Computed values

1. La2Rh3AuGa4 in P-4m2: r²SCAN principal EFG component Vzz at the Au site 12.5 ×10²¹ V/m², Au quadrupolar asymmetry parameter ηQ 0.00
2. Cs₂RbHg₂F₇ in No. 139: r²SCAN principal EFG component Vzz at the Hg site -6.64 ×10²¹ V/m², Hg quadrupolar asymmetry parameter ηQ 0.00, Hg quadrupolar coupling constant CQ (absolute value) 62.1 MHz, highest Hg NQR frequency 31.1 MHz
3. AuSbCl₆ in No. 2: r2SCAN+rVV10 principal EFG component Vzz at the Au site -31.0 ×10²¹ V/m², Au quadrupolar asymmetry parameter ηQ 0.10, Au quadrupolar coupling constant CQ (absolute value) 410 MHz, highest Au NQR frequency 205 MHz
4. Sr₂ZrIrO₆ in No. 87: r²SCAN principal EFG component Vzz at the Ir site -6.07 ×10²¹ V/m², Ir quadrupolar asymmetry parameter ηQ 0.00, Ir quadrupolar coupling constant CQ (absolute value) 120 MHz, highest Ir NQR frequency 59.8 MHz